r²SCAN run on La2CuRhO6 [R-3] finished: single-crystal elastic constant C15 = 11.4 GPa
r²SCAN+rVV10 run on KSb2F7 [P21/c] finished: single-crystal elastic constant C46 = 1.6 GPa
r²SCAN+U run on Ag2MnFe2(PO4)3 [C2/c] finished: single-crystal elastic constant C44 = 43.4 GPa, single-crystal elastic constant C55 = 58.9 GPa, single-crystal elastic constant C66 = 35.3 GPa, single-crystal elastic constant C15 = 20.2 GPa, single-crystal elastic constant C25 = 9.1 GPa, single-crystal elastic constant C35 = -1.1 GPa
r²SCAN run on Mo2GeB [P63/mmc] finished: single-crystal elastic constant C11 = 321 GPa, single-crystal elastic constant C12 = 134 GPa, single-crystal elastic constant C13 = 200 GPa, single-crystal elastic constant C33 = 297 GPa, single-crystal elastic constant C44 = 197 GPa